First-principles data

Cu4ZnCdO8 (F-43m) was studied in PBEsol, where its volume per atom equals 10.7 Å³/atom.